Computed values

FeNi₂Te₄ in C2/m was studied in rMS-RPBEl, where its net magnetization equals 0.13 Bohr magnetons per atom.
B20 CrGe was studied in optB86b-vdW, where its net magnetization equals 0.36 Bohr magnetons per atom.
Within HSE06 hybrid DFT, MnNbSe₃ in P2₁/m (constrained to the MnVSe₃ lattice) is found to have a net magnetization of 0.00 Bohr magnetons per atom.
Within mBEEF, CoRuSi in P4/nmm is found to have a net magnetization of 0.34 Bohr magnetons per atom.